Calculated properties

## orthorhombic Sc3AlO (Cmcm)
r²SCAN+rVV10 results
heat of formation: -1.55 eV atom⁻¹

## Zr3Cd (Pm-3m)
r2SCAN meta-GGA results
heat of formation: -0.08 eV atom⁻¹

## cubic CaTa2O6 (calcium metatantalate) (Pm-3)
r2SCAN meta-GGA results
heat of formation: -3.20 eV atom⁻¹

## monoclinic ScTaS4 (P2/m)
optB86b-vdW results
heat of formation: -1.41 eV atom⁻¹

## tetragonal CuSiBO4 (I-4)
r2SCAN meta-GGA results
heat of formation: -2.21 eV atom⁻¹

## InS (Pnma)
r²SCAN+rVV10 results
heat of formation: -0.69 eV atom⁻¹
measured: InS (Pnnm): formation enthalpy = -138.1 kJ/mol, or -0.7157 eV/atom (298.15 K)

## hexagonal LiMgSi (P-62m)
r2SCAN meta-GGA results
heat of formation: -0.17 eV atom⁻¹

## orthorhombic SrB4O7 (strontium tetraborate) (Pmn21)
r²SCAN+rVV10 results
heat of formation: -2.88 eV atom⁻¹
measured: formation enthalpy = -3332.6 kJ/mol (orthorhombic, 298 K)

## tetragonal CsTl2TaSe4 (I-42m)
r²SCAN+rVV10 results
heat of formation: -0.91 eV atom⁻¹

## trigonal LaThN2Br (P3m1)
r²SCAN+rVV10 results
heat of formation: -2.07 eV atom⁻¹

## hexagonal HfMoGe (P-62m)
r2SCAN meta-GGA results
heat of formation: -0.51 eV atom⁻¹

## monoclinic Na3PO2S2 (sodium dithiophosphate) (P21/c)
r2SCAN meta-GGA results
heat of formation: -1.73 eV atom⁻¹

## rhombohedral Cu2NiMnO6 (R3)
HSE06 hybrid DFT results
heat of formation: -0.93 eV atom⁻¹

## tetragonal Ti2NbH (I-4m2)
r2SCAN meta-GGA results
heat of formation: -0.11 eV atom⁻¹

## orthorhombic BaAgP3O9 (P212121)
r²SCAN+rVV10 results
heat of formation: -2.40 eV atom⁻¹

## tetragonal CaPdAu2 (P4/mmm)
r2SCAN meta-GGA results
heat of formation: -0.62 eV atom⁻¹

## V2Te4O13 (P21/c)
r²SCAN+D4 results
heat of formation: -1.61 eV atom⁻¹

## monoclinic K2Sn2O3 (Cm)
GGA-PBEsol results
heat of formation: -1.47 eV atom⁻¹

## monoclinic Bi3SbBrCl3 (C2/m)
r²SCAN+rVV10 results
heat of formation: -0.72 eV atom⁻¹

## TiNF (P21/c)
optB86b-vdW results
heat of formation: -2.40 eV atom⁻¹

## α-sodium thiophosphate
r²SCAN+rVV10 results
heat of formation: -1.06 eV atom⁻¹

## hexagonal K2Ru3Ge3 (P-6m2)
r²SCAN+rVV10 results
heat of formation: -0.10 eV atom⁻¹

## hexagonal Sr2CuZnSi2 (P-6m2)
GGA-PBEsol results
heat of formation: -0.41 eV atom⁻¹

## PtTeSe (P-3m1)
r²SCAN+D4 results
heat of formation: -0.41 eV atom⁻¹

## hexagonal MgCuIn (P-62m)
r2SCAN meta-GGA results
heat of formation: -0.10 eV atom⁻¹

## rhombohedral BiInSe2S (R3m)
r²SCAN+rVV10 results
heat of formation: -0.56 eV atom⁻¹

## monoclinic SnI2·3H2O (C2)
rev-vdW-DF2 results
heat of formation: -0.84 eV atom⁻¹

## tetragonal BaThIr2N2 (P-4m2)
r2SCAN meta-GGA results
heat of formation: -0.90 eV atom⁻¹

## tetragonal Pd4CuInSi (P4/mmm)
r2SCAN meta-GGA results
heat of formation: -0.53 eV atom⁻¹

## SnClF (Pnma)
r2SCAN meta-GGA results
heat of formation: -1.80 eV atom⁻¹

## orthorhombic KTlBi2S4 (Imma)
r²SCAN+rVV10 results
heat of formation: -0.71 eV atom⁻¹

## triclinic Na2SiTe4 (P-1)
r2SCAN meta-GGA results
heat of formation: -0.56 eV atom⁻¹